Simulation summary

Cu2ZrS3 (space group C2/m), (001) surface, 19.2 Å film / DFT-HSE06 / calculated band gap: 1.44 eV